## Ce₂Y₂O₇(111) (space group Fd3̄m)
r2SCAN results
remark: may be polar
surface energy σ: 0.86 J m-2

## Zn16Si16Sb31O (space group C2), (11-1) surface
r2SCAN results
surface energy σ: 0.54 J m-2

## La₃RhO₆(0001) (space group R3̄)
r2SCAN results
surface energy σ: 1.04 J m-2

## Ti3B2 (space group P4/mbm), (201) surface
r2SCAN results
surface energy σ: 2.51 J m-2

## Cs2HgF4 (space group I4/mmm), (100) surface
r2SCAN+rVV10 results
surface energy σ: 0.36 J m-2

## Ga(NO₂)(NO₃)₄(211) (space group I4̄)
r2SCAN+rVV10 results
remark: perhaps lowered by a distortion
surface energy σ: 0.25 J m-2

## Cu₂VO₃(AsO₄) (space group Cm), (001) surface plane
r2SCAN+U results
remark: may be polar
surface energy σ: 0.73 J m-2

## Nb₂ReMn₃(101̄2) (space group P6₃/mmc)
r2SCAN results
surface energy σ: 2.68 J m-2

## Y₅Co₂Te₂(023) (space group Cmcm)
r2SCAN results
surface energy σ: 0.80 J m-2

## NaAg₈Al₄(100) (space group I4/mmm)
r2SCAN results
surface energy σ: 0.99 J m-2

## Y₇ScV₈O₃₂(100) (space group I4̄)
r2SCAN results
remark: perhaps lowered by a distortion
surface energy σ: 1.52 J m-2

## spinel CdSc₂Se₄(310)
r2SCAN results
surface energy σ: 0.61 J m-2

## La₂Ni(011) (space group Pnma), ISPIN = 1
PBEsol results
surface energy σ: 0.95 J m-2

## LuTiTaO₆(131) (space group P2₁/c)
r2SCAN results
surface energy σ: 1.23 J m-2

## W2B (space group I4/mcm), (312) surface
PBEsol results
surface energy σ: 3.67 J m-2

## La3PbO (space group Pm-3m), (221) surface
r2SCAN+rVV10 results
surface energy σ: 1.09 J m-2

## cesium thiocyanate(101) (space group Pnma)
r2SCAN+rVV10 results
surface energy σ: 0.25 J m-2

## Ti7W(CO3)16 (space group P-1), (-111) surface
r2SCAN results
remark: may be polar
surface energy σ: 0.52 J m-2

## PrGa₂Al₂(112) (space group I4/mmm)
r2SCAN results
surface energy σ: 0.76 J m-2

## Ni₆GaSi(112) (space group P4/mmm)
r2SCAN results
surface energy σ: 1.97 J m-2

## Nb₂MoO₈(010) (space group P1)
r2SCAN results
surface energy σ: 0.58 J m-2

## Pd3Ag4 (space group Immm), (015) surface
r2SCAN results
surface energy σ: 1.28 J m-2

## calcium indium sulfide(101) (space group Imma)
r2SCAN results
surface energy σ: 0.48 J m-2

## ordered VW₀.₅Mo₀.₅(111) (space group F4̄3m)
r2SCAN results
surface energy σ: 3.22 J m-2

## SrGa2B2O7 (space group Cmcm), (001) surface
r2SCAN+rVV10 results
surface energy σ: 1.38 J m-2

## L12 Pd₃Au(100) (space group Pm3̄m)
RPBE results
surface energy σ: 1.18 J m-2

## RbMo₃S₃(213̄0) (space group P6₃/m)
PBEsol results
surface energy σ: 0.23 J m-2

## orthorhombic yttrium indium oxide(001)
r2SCAN+rVV10 results
surface energy σ: 1.61 J m-2

## BaCu₉Si₄(111) (space group I4/mcm)
r2SCAN results
surface energy σ: 1.39 J m-2

## Na₂ReO₃(131) (space group C2/m)
r2SCAN results
surface energy σ: 0.89 J m-2

## AgCd2AlO4 (space group Pmn21), (230) surface
r2SCAN results
remark: perhaps lowered by a distortion
surface energy σ: 0.81 J m-2

## Mn16Si15O45(CO3) (space group P1), (001) surface
r2SCAN+U results
surface energy σ: 1.02 J m-2